formula, case, method, remark, "log10 of the equilibrium fractional coverage by the intact molecule at 250 °C, ignoring reactions"
"amorphous HfO2 with 6.7 OH per nm², carrying the product of O-H* + Ru(EtCp)(dmpd) → O-Ru(EtCp)* + Hdmpd", "H2 adsorbed, 1.19 nm² cell, gas at 10 Pa", transition-state theory on r2SCAN+rVV10, not checked against measurements; one patch of a glass that a learned potential made; the reference surface relaxed to a lower form, -8.8
"Cu (111), bare", "tricarbonyl(trimethylenemethane)ruthenium adsorbed on a full inhibitor layer of thiophene (bound by thiophene → C4H3S* + ½ H2; 4.7 per nm²), less one molecule per cell,, 1.48 nm² cell, gas at 10 Pa", transition-state theory on optB88-vdW//r2SCAN+rVV10, "not checked against measurements; the inhibitors move aside, over an unknown barrier; with estimated vibrations", -5.9
"hydroxylated monoclinic ZrO2(-111), with 4.5 bridging OH per nm², carrying the product of O-H* + Ru(EtCp)(dmpd) → O-Ru(EtCp)* + Hdmpd", "H2 adsorbed, 1.33 nm² cell, gas at 10 Pa", transition-state theory on rev-vdW-DF2//r2SCAN+rVV10, not checked against measurements; includes a rearrangement of the surface, -10.0
dimerized Si(100)-(2×1) surface saturated with one Cl atom per dimer atom, "methoxo(methyl)bis(methylcyclopentadienyl)hafnium adsorbed, 1.18 nm² cell, gas at 10 Pa", transition-state theory on rev-vdW-DF2//r2SCAN+rVV10, not checked against measurements, -10.0